Computed values

ordered Ga0.875Al0.125As (F-43m, no. 216); HSE06+D3; calculated energy gap: 1.72 eV